First-principles data

Within PBE+D3(BJ), AlBNP (space group P-6m2) (+1.5% biaxial strain in the (0001) plane) is found to have a mean atomic volume of 14.4 A^3/atom.

ordered Zr0.6Ti0.4O2 (space group C2/m, No. 12) was studied in MACE-MPA-0 (machine-learned potential), where its mean atomic volume equals 11.0 A^3/atom.